Compound, System, Functional, Remark, Height of the only peak in the O K-edge absorption cross-section [Mb]
amorphous 4:2:3 indium-gallium-zinc oxide, "O atom (of a hydroxyl; neighbours Zn at 1.98 Å (which has 4 O), Zn at 2.05 Å (4 O), Zn at 2.06 Å (4 O); H at 0.989 Å; 0.99 Å from the defect) at interstitial H (charge +1; as a hydroxyl; nearest metals Zn at 2.3 Å, Zn at 2.4 Å, Zn at 2.8 Å, In at 2.9 Å and Zn at 2.9 Å), 1 eV broadening, energy scale calibrated to ZnO's measured peak", r²SCAN with half a core hole, not checked against measurements; a learned potential made the glass, 1.46